hybrid DFT (HSE06) predicts that interstitial O in a stack of orthorhombic Hf0.5Zr0.5O2 between W(001) electrodes with 6.0 more O per nm² (3.0 Å inside the electrode from interface 1, 7.5×10¹³ per cm²) (remark: one site in one model; includes a wider rearrangement of the stack; only its sign was checked against measurements) has a change in electron barrier height, ΔΦ<sub>B</sub>,n (positive = higher EWF) of -0.02 eV.
r²SCAN+rVV10 predicts that monoclinic P21/c Hf<sub>0.75</sub>Zr<sub>0.25</sub>O<sub>2</sub> with 6.25% cation-site La doping and 1.56% of O sites vacant for charge compensation (stress-free, one quasi-random Hf23Zr7La2O63 cell) has a unit-cell angle β of 98.6 ° and a V per cation of 34.94 Å^3.
LAK on r²SCAN geometries gives a Zn atom (bonded to 4 O; 2.67 Å from the defect) at interstitial H (charge +1; as a hydroxyl; nearest metals Zn at 2.3 Å, Zn at 2.6 Å, Zn at 2.6 Å, Zn at 2.7 Å and Ga at 2.8 Å) in glassy InGaZnO<sub>4</sub> (remark: such values missed their lab check; a learned potential made the glass) a ⁶⁷Zn quadrupole coupling constant (C_Q) of 29.7 MHz.
rev-vdW-DF2 gives BuNH2 adsorbed on bare β-Mo2N(001) (coverage 0.69 per nm², intact) (remark: the same calculation in r2SCAN+rVV10 missed its lab check; the surface is metastable, as it has a lower form) an energy of adsorption, negative when adsorption is favorable of -1.65 eV.
PBE0-D3(BJ)/SMD//B3LYP-D4 gives the aqueous cleavage of the Si-N bond of Si(OH)3-NHSiH3 (a cluster model of silicon nitride) by water (helped by acetic acid) (3 further explicit waters, etchant at 1 mol/L, associative path) (remark: this method missed its lab check; ωB97M-V's Si-N barriers are far below those from measured etch rates) a ΔG‡(25 °C, largest rise from reactants or any earlier minimum) of 46.6 kJ mol⁻¹ and a log10 of the Eyring rate constant per bond (s⁻¹) at 25 °C and 1 M etchant of 4.6.
PBEsol on r²SCAN geometries predicts that ruthenium in place of an zirconium atom in amorphous Zr<sub>41</sub>Si<sub>11</sub>N<sub>48</sub> (mean over sites) (remark: not checked against measurements; a learned potential made the glass; some hops don't start from their lowest state; some hops differ from the host atom's; sites were chosen for an easy hop of the host's atom) has a dopant–vacancy pair binding energy, adjacent Zr vacancy, positive if attractive of -0.46 eV.
r²SCAN with HSE06 band edges + a polaron self-interaction correction gives B<sub>Si</sub> in α-quartz silica (P3<sub>2</sub>21) (remark: the host's gap may be too narrow; this method missed its lab check) a (0/1-) defect level above the top of the valence band of 2.91 eV and a (0/1-) defect level below the bottom of the conduction band of 4.88 eV.
DFT (r2SCAN) gives wurtzite AlN with Ca on 4.17% of the cation sites and Hf on 4.17% of the cation sites (stress-free, one quasi-random Al44Ca2Hf2N48 cell) a longitudinal bulk acoustic wave velocity along the c axis, open circuit of 9.88 km s⁻¹.
ωB97M-V//r²SCAN+rVV10 gives SiMe3(NMe2) adsorbed on bare Cu2O(111) (coverage 0.81 per nm², intact) (remark: not checked against measurements; the surface is metastable, as it has a lower form) an energy of adsorption, negative when adsorption is favorable of -1.92 eV.
r²SCAN+rVV10 predicts that the reaction HfCl4 → HfCl3* + Cl* on W(110), with half a layer of O in threefold hollows (2×1) (1.13 nm² cell) (remark: not checked against measurements) has a ΔE<sub>r</sub> for forming the adsorbed products from the non-interacting reactants of -2.35 eV.
DFT (r2SCAN) predicts that an O atom (bonded to 2 In and 1 Ga; 3.64 Å from the defect) at interstitial H (charge -1; as a hydroxyl; nearest metals Ga at 2.4 Å, In at 2.5 Å, Ga at 3.0 Å, In at 3.3 Å and Ga at 3.3 Å) in amorphous In-Ga-Zn-O (In:Ga:Zn = 1:2:1) (remark: such values missed their lab check; a learned potential made the glass; metals trap two of the electrons, and in HSE06 such forms are almost never as stable as charge +1; includes a lasting rearrangement of the glass) has a ¹⁷O NMR quadrupolar coupling parameter C_Q of 5.45 MHz and an asymmetry η<sub>Q</sub> of the quadrupole coupling tensor of 0.23.
r²SCAN+rVV10 predicts that an unsupported 6-cation-layer (010) slab cleaved from ferroelectric o-HfO<sub>2</sub> (Pca21) (polar axis c, with 2 HCl taken up on each face per 26 Å² cell) (remark: not checked against measurements) has a surface energy (mean of both faces, relative to the crystal and free HCl at 0 K) of -0.24 J m⁻², an E − E<sub>ref</sub> (ref.: bulk monoclinic P21/c with isolated HCl at 0 K) of -21.9 meV per cation, a polymorph energy of the bulk from which the slab was cut, measured from the monoclinic (P21/c) bulk of 44.8 meV per cation and an energy of adsorption on the initially bare film, per HCl (negative when energetically favoured) of -2.114 eV.
harmonic transition-state theory on optB88-vdW//rev-vdW-DF2 gives the H-transfer step from adsorbed CH<sub>2</sub>CHCHCO to the Ru(0001) surface, CH<sub>2</sub>CHCHCO* → CHCHCHCO* + H* (remark: the same calculation in rev-vdW-DF2 missed its lab check on barriers) a 200 °C forward rate constant, log10(k/s⁻¹) of 8.3, a 300 °C forward rate constant, log10(k/s⁻¹) of 9.1, a 400 °C forward rate constant, log10(k/s⁻¹) of 9.6, a log10 k<sub>b</sub> (s⁻¹ per site, unit coverages) at 300 °C of 6.2 and a log10 of the fraction of gas-phase collisions with the surface that lead to reaction at 300 °C of 0.0.
r²SCAN + Kubo-Greenwood on PBEsol geometries gives antisite disorder in LiAl (Fd-3m) (long-range order parameter 0.00, where 1 is ordered and 0 random, atoms at rest, averaged over directions) (remark: not checked against measurements; a cell changed shape, which a film might not allow) an electrical resistivity in the T → 0 limit of 86.4 micro-ohm cm.
DFT-PBEsol predicts that cobalt (P6<sub>3</sub>/mmc) (in compression along [0001], other stresses relaxed) has a total magnetic moment per 2-atom cell at 10% compressive strain of 2.87 μB, a total magnetic moment per 2-atom cell at 12% compressive strain of 2.67 μB, a total magnetic moment per 2-atom cell at 14% compressive strain of 2.52 μB, a total magnetic moment per 2-atom cell at 16% compressive strain of 2.46 μB, a total magnetic moment per 2-atom cell at 17% compressive strain of 2.47 μB and a total magnetic moment per 2-atom cell at 18% compressive strain of 2.56 μB.
ωB97M-V//ωB97X-D3(BJ) predicts that gas-phase fragmentation of the SiH<sub>2</sub>FI⁻ anion to SiH<sub>2</sub>F⁻ and atomic iodine (remark: not checked against measurements) has a ΔE<sub>diss</sub>(0 K) of 2.14 eV.
RPBE//r²SCAN+rVV10 gives the removal of one surface atom as In(g) on F/InP(110) with 2.7 F atoms nm⁻² adsorbed on the originally clean surface (1.47 nm² cell) (remark: not checked against measurements; a rebuilt layer, which a real surface needn't reach; an upper bound) a removal energy at the easiest site found, with any ligands taken from the surface of 3.50 eV.
LAK on r²SCAN geometries predicts that a Zn atom (bonded to 4 O; 3.96 Å from the defect) at an O vacancy (charge 0; the missing O was bonded to 2 In and 1 Zn; nearest metals In at 1.7 Å, Zn at 2.0 Å, In at 2.2 Å, In at 3.1 Å and Zn at 3.8 Å) in amorphous InZnO_x (In/Zn = 1/1) (remark: such values missed their lab check; a learned potential made the glass) has a ⁶⁷Zn quadrupole coupling constant (C_Q) of -14.0 MHz.
hybrid DFT (HSE06) gives Mo on W's site beside an adatom of H in free-standing monolayer 2H-WSe2 (remark: the same atoms are lower as another defect; such sites, shapes and spins missed their lab check) a N_↑ − N_↓ (q = +1) of 0.0 μB, a d<sub>min</sub>(Mo–H) in charge state +1 of 1.76 Å, a net Bader charge of Mo in the +1 charge state of 0.98 e, a d<sub>min</sub>(H–Mo) in charge state +1 of 1.76 Å, a net Bader charge of H in the +1 charge state of -0.05 e and a N_↑ − N_↓ (q = 0) of 1 μB.
HSE06+rVV10 on r²SCAN+rVV10 geometries gives Fe adatom on free-standing 1T-phase PtSe<sub>2</sub> monolayer with a single Pt monovacancy (where it lands from above, in a periodic sheet of 47 atoms) a HOMO energy referenced to vacuum at the atom-bearing face of -6.02 eV and an E<sub>LUMO</sub> vs. vacuum level on the side with the atom of -4.79 eV.
r²SCAN+rVV10//rev-vdW-DF2 gives the reaction Ta(CH3)F4* → TaF4* + CH3* on Al-terminated Al3Ta(110) (remark: this method puts whole depositions too far uphill) a surface reaction energy ΔE, each adsorbate in its own cell of 0.05 eV.
transition-state theory on HSE06-D3(BJ)//r²SCAN+rVV10 gives the reaction [CH3O3S]* + HfCp(NMe2)3 → NMe2* + [CH3O3S]Hf(C5H5)(NMe2)2 (HfCp(NMe2)3 = (cyclopentadienyl)tris(dimethylamido)hafnium) at a full inhibitor layer of methanesulfonic acid (bound by MeSO3H + NH2* → CH3SO3* + NH3; 3.4 per nm²) on amorphous Si3N4 with 4.3 NH2 and 4.3 NH per nm² (1.16 nm² cell, gas at 10 Pa) (remark: not checked against measurements; from a constrained structure, not a true saddle; its edge-sharing tetrahedra may be unusually reactive; one patch of a glass that a learned potential made; the final products' energy is unknown; the slab has a lower form; with estimated vibrations) a common logarithm of the net per-site reaction rate in s⁻¹ at 150 °C, competition from other reactions ignored of -44.7, a common logarithm of the net per-site reaction rate in s⁻¹ at 250 °C, competition from other reactions ignored of -37.0 and a common logarithm of the net per-site reaction rate in s⁻¹ at 350 °C, competition from other reactions ignored of -31.7.
ωB97M-V//r²SCAN+rVV10 predicts that OH adsorbed on fluorinated α-Al2O3(0001), with 15.3 bridging F per nm² (coverage 0.73 per nm², intact) (remark: not checked against measurements) has an energy of adsorption, negative when adsorption is favorable of -0.12 eV.
scalar-relativistic r²SCAN predicts that an isolated pair of neutral Xe and Au atoms (lowest electronic state found) has an energy gap between the two lowest electronic configurations found at 0.4 Å of 0.79 eV, an energy gap between the two lowest electronic configurations found at 0.45 Å of 0.13 eV, an energy gap between the two lowest electronic configurations found at 0.5 Å of 0.70 eV, an energy gap between the two lowest electronic configurations found at 0.7 Å of 0.75 eV, an energy gap between the two lowest electronic configurations found at 0.8 Å of 0.32 eV and an energy gap between the two lowest electronic configurations found at 0.9 Å of 0.37 eV.
binary-encounter-Bethe (BEB) theory on Hartree-Fock orbitals with an ωB97M-V threshold predicts that gaseous RuF(CO)2 (name: dicarbonylfluororuthenium) (remark: not checked against measurements; Hartree-Fock's electronic state may differ from DFT's) has an electron-impact TICS at 10 eV of 0.00982 Å², an electron-impact TICS at 12 eV of 0.161 Å², an electron-impact TICS at 15 eV of 0.780 Å², an electron-impact TICS at 20 eV of 2.30 Å², an electron-impact TICS at 30 eV of 5.55 Å² and an electron-impact TICS at 50 eV of 8.78 Å².
ωB97M-V/SMD//B3LYP-D4 gives the hydrolysis of Si(NHSiH<sub>3</sub>)(OSiH<sub>3</sub>)(OH)-OSiH<sub>3</sub> (a SiON cluster model) at the Si-O bond by liquid water (3 further explicit waters, in pure water, associative path) (remark: this method missed its lab check) a ΔG‡(25 °C, largest rise from reactants or any earlier minimum) of 82.7 kJ mol⁻¹ and a decadic logarithm of the Eyring–Polanyi rate per bond in s⁻¹ at 25 °C in neat water of -1.7.
HSE06-D3(BJ)//r²SCAN+rVV10 gives the reaction Al (adatom) + Si (top layer) → Al (top layer) + Si (adatom) (incorporation of an adatom) on biaxially strained (+1.5%) clean Si(001)-(2×1) (2.44 nm² cell) (remark: not checked against measurements; includes a change in the dimers' buckling and spins) an energy change on incorporation (negative if favorable) of -0.08 eV.
ωB97M-V/C-PCM//B3LYP-D4 predicts that the reaction of the OH⁻ anion with WO<sub>2</sub>(OH)–OWO<sub>2</sub>OH (model compound for WO<sub>3</sub>) that cleaves the W–O linkage in water (1 further explicit water, etchant at 1 mol/L, hydrolysis) (remark: this method missed its lab check; the metal has fewer neighbors than in many solids, so may react far more easily than its film; the metal may hold too few waters; with so few waters the separated reactants lie too high, so the etchant seems too reactive; ωB97M-V's barriers on metals are below measured ones; forms with a further bridge, which can be much lower, were left out) has a ΔG‡(25 °C, largest rise from reactants or any earlier minimum) of 0.0 kJ mol⁻¹ and a log10 of the Eyring rate constant per bond (s⁻¹) at 25 °C and 1 M etchant of 12.8.
detailed balance with unit sticking on rev-vdW-DF2 predicts that cyclo[CH<sub>2</sub>CH<sub>2</sub>CH<sub>2</sub>CH<sub>2</sub>CH<sub>2</sub>CH<sub>2</sub>CH<sub>2</sub>CH<sub>2</sub>]/IrSi(011), Si-terminated (axes b < a < c) (remark: this method missed its lab check on binding energies) has a log10(k<sub>d</sub>/s⁻¹) for desorption at 200 °C of 10.0, a log10(k<sub>d</sub>/s⁻¹) for desorption at 300 °C of 11.1 and a log10(k<sub>d</sub>/s⁻¹) for desorption at 400 °C of 11.8.
harmonic transition-state theory on optB88-vdW//rev-vdW-DF2 predicts that CCCC* dissociation to 2 C2* on the Si termination of TaSi<sub>2</sub>(10-12) (remark: the same calculation in rev-vdW-DF2 missed its lab check on barriers) has a 200 °C forward rate constant, log10(k/s⁻¹) of -0.9, a 300 °C forward rate constant, log10(k/s⁻¹) of 1.7, a 400 °C forward rate constant, log10(k/s⁻¹) of 3.5 and a log10 k<sub>b</sub> (s⁻¹ per site, unit coverages) at 300 °C of 8.6.
r²SCAN + SOC gives Pd8In2Se (P4/mmm) (r2SCAN structure) an average Fermi velocity of 4.93 ×10⁵ m/s.
PBE0-D3(BJ)/SMD//B3LYP-D4 gives the aqueous reaction HF + GeH2(SiH3)2 → GeH2F(SiH3) + SiH4 (undissociated molecules at 1 mol/L in pure water, no explicit solvent) (remark: checked against only a few measurements; the continuum hydrates HF too weakly) a Gibbs free energy change for the reaction at 25 °C of -17.0 kJ mol⁻¹.